Simulation summary

- ordered ZnSn$_{0.5}$Si$_{0.5}$As$_2$ in I-42m: HSE06 with spin–orbit coupling undoped conductivity over relaxation time (600 K) 0.0047 ×10¹⁸ per Ω m s, undoped conductivity over relaxation time (900 K) 0.092 ×10¹⁸ per Ω m s
- ZnIrSbO$_6$ in P4$_2$nm, at T = 300 K: DFT-r2SCAN frequency below which heat is carried in 100 nm grains (50%) 99 cm-1, frequency below which heat is carried in 100 nm grains (90%) 209 cm-1
- Ca3ZnO4 in Pmn21, electrons: HSE06 with spin–orbit coupling highest power factor over relaxation time (300 K) 2.7 ×10¹⁰ W/(m K² s), highest power factor over relaxation time (600 K) 7.6 ×10¹⁰ W/(m K² s), highest power factor over relaxation time (900 K) 14 ×10¹⁰ W/(m K² s)
- CuP$_4$Se$_4$I in Cmce, at T = 300 K: r²SCAN+rVV10 cubic forces at classical thermal displacements percent of harmonic 16, four phonon percent of heat carrying phonons scattering 14, tunnelling percent of conductivity 14
- Zr(AsO$_4$)F in C2/m, mobile electrons: r²SCAN with spin–orbit coupling Seebeck coefficient at 900 K (doping 1e+18 per cm³) -824 μV/K, Seebeck coefficient at 900 K (doping 1e+19 per cm³) -626 μV/K, Seebeck coefficient at 900 K (doping 1e+20 per cm³) -428 μV/K, Seebeck coefficient at 900 K (doping 1e+21 per cm³) -234 μV/K
- Pb$_2$(CO$_3$)Cl$_2$ in P4/mbm: DFT-r2SCAN mean longitudinal polar phonon 28 meV
- CaMgCoF$_6$ in P-31c: r²SCAN+U calculated least direct gap 4.12 eV
- Zn4CoO5 in P3m1: r²SCAN+U and PBEsol+U (remark: signs depend on the cell's orientation) piezoelectric strain coefficient (d15) -12.8 pC/N, piezoelectric strain coefficient (d22) 0.8 pC/N, piezoelectric strain coefficient (d31) -5.6 pC/N, piezoelectric strain coefficient (d33) 11.4 pC/N
- Mn$_7$Pd$_9$ in I4/mmm: DFT-PBEsol resistivity at 300 K (a) 13 μΩ cm, resistivity at 300 K (c) 14 μΩ cm
- Cd$_2$ZnS$_3$ in Imm2, mobile electrons: HSE06 with spin–orbit coupling Seebeck coefficient at 900 K (doping 1e+18 per cm³) -421 μV/K, Seebeck coefficient at 900 K (doping 1e+19 per cm³) -230 μV/K, Seebeck coefficient at 900 K (doping 1e+20 per cm³) -83 μV/K
- beta-ZrNI: r²SCAN+rVV10 isochoric specific heat at 298 K 0.270 J/(g K)
- Ba$_4$Mn$_2$O$_7$ in Cmce: r²SCAN+U rms displacement along one axis at 298 K (Ba) 0.080 Å, rms displacement along one axis at 298 K (Mn) 0.067 Å, rms displacement along one axis at 298 K (O) 0.091 Å